formula; space group; case; method; remark; isotropic ¹⁹F hyperfine coupling a [MHz]; axial ¹⁹F hyperfine coupling b (A∥ = a + 2b) [MHz]
monoclinic HfO₂; P2₁/c, #14; F–Nb defect pair (Fᵢ–Nb_Hf), charge -2, spin 1, about C1 symmetry, nucleus: F with 3 Hf at 2.19 to 2.40 Å and 5 O at 2.28 to 2.51 Å, part of the defect, 3.26 Å from the atom with the most spin; r²SCAN on HSE06 geometries; in a test radical the isotropic part was over 25% off the all-electron value; 2.37; 3.09